Calculated properties

r²SCAN run on AgBiS2 (R-3m), (01-12) surface, ending in half a plane of S over AgBi finished: isotropic surface stress f (tensile positive) = 0.0 N/m
r²SCAN with HSE06 band edges run on Sr2TiO3F2 (P4/nmm), Pr substituting for Sr, 2c site (0.25, 0.25, 0.4) (remark: further charges may be stable) finished: number of unpaired spins in the +1 charge state (4f electrons not counted) = 0.00, number of unpaired spins in the 0 charge state (4f electrons not counted) = 1
r²SCAN run on ZnO, Ni migration by the interstitial mechanism, wurtzite, charge +2, unpaired electrons: 2 (remark: this method missed its lab check) finished: energy barrier for diffusion within the (0 0 1) plane = 1.11 eV
r²SCAN+rVV10 run on ordered Sn0.25Ge0.75Te(010) slab (Pmn2_1), Ge-terminated, with SnTe4 beneath finished: isotropic surface stress f (tensile positive) = -0.1 N/m
r²SCAN+rVV10 with HSE06 band edges run on HgZn2Te3 (Cc) finished: p-type pinning energy E_pin(p) − E_VBM = -0.45 eV, n-type pinning energy below the conduction band minimum = 0.33 eV
r²SCAN run on ScVPt2Sn2 (Pmn21), (001) surface, ending in half a plane of Pt over ScVSn2, from the bulk band edges finished: electron affinity (EA) = 3.8 eV
r²SCAN with HSE06 band edges run on CaAl4S7 (Pmn21), Si on Al's site, site 4b at 0.12 0.65 0.22 finished: zero-phonon line energy E_ZPL for capture of a hole by the defect with charge -1 = 3.03 eV, lattice relaxation energy for hole capture by the -1 charge state = 1.02 eV, mean energy of the phonons coupled to hole capture by a centre of charge -1 = 35 meV, lower bound on the electron–phonon coupling strength (Huang–Rhys S) for hole capture at defect charge -1 = 29.0, classical barrier for nonradiative hole capture in charge state -1 = 0.99 eV, emission maximum assuming radiative hole capture by a center of charge -1 = 2.01 eV
HSE06 run on LiHSeO3(001) slab (P2_12_12_1), O-terminated, with Li beneath, from the bulk band edges finished: valence band maximum below the vacuum level = 7.6 eV
r²SCAN with HSE06 band edges run on ZnSc2O4 spinel, Zn-on-Sc antisite, optimal growth conditions for forming the defect (remark: further charges may be stable) finished: defect formation enthalpy with the Fermi energy at midgap = 0.27 eV
r²SCAN with HSE06 band edges run on MgBe2S3 (Cc), Mg vacancy defect, optimal growth conditions for forming the defect (remark: further charges may be stable) finished: formation energy E_f of the defect with charge +2 for a Fermi level at the top of the valence band = 0.51 eV, formation energy E_f of the defect with charge 0 for a Fermi level at the top of the valence band = 2.13 eV, formation energy E_f of the defect with charge -1 for a Fermi level at the top of the valence band = 3.30 eV, formation energy E_f of the defect with charge -2 for a Fermi level at the top of the valence band = 5.39 eV
r²SCAN with HSE06 band edges run on BaAgScS3 (Pnma), interstitial H, in the growth that favours it most finished: defect formation enthalpy with the Fermi energy at midgap = 1.40 eV
r²SCAN with HSE06 band edges run on Ca2PdO4 (Pbam), Pd vacancy defect (remark: further charges may be stable) finished: unpaired electron number in the q = 0 state = 2, unpaired electron number in the q = -1 state = 3, unpaired electron number in the q = -2 state = 2, unpaired electron number in the q = -3 state = 1, unpaired electron number in the q = -4 state = 0.00
r²SCAN with HSE06 band edges run on pyrochlore-type Sc2Si2O7, Si-on-Sc antisite finished: zero-phonon line energy E_ZPL for capture of a hole by the defect with charge 0 = 4.30 eV, lattice relaxation energy for hole capture by the 0 charge state = 0.87 eV, mean energy of the phonons coupled to hole capture by a centre of charge 0 = 69 meV, classical barrier for nonradiative hole capture in charge state 0 = 3.40 eV, emission maximum assuming radiative hole capture by a center of charge 0 = 3.43 eV, emission FWHM at room temperature for hole capture in charge state 0 = 0.62 eV
r²SCAN with HSE06 band edges run on orthorhombic ZnAs, N substituting for As finished: zero-phonon line for electron capture in charge state -1 = 0.51 eV, Franck-Condon shift dFC for capture of an electron by a center of charge -1 = 0.57 eV, average vibrational quantum for electron capture by a centre of charge -1 = 5 meV, lower bound on the Huang–Rhys factor S for electron capture in charge state -1 = 121.3, classical electron capture barrier for charge state -1 = 0.00 eV
r²SCAN run on MnCo3(10-11) slab (P-6m2), Co-terminated, with Mn beneath finished: E_vac − EF = 4.3 eV
HSE06 run on BaGa2O3S (Imm2), (010) surface, ending in Ba2S2 over 2 O, from the bulk band edges finished: electron affinity (EA) = 1.8 eV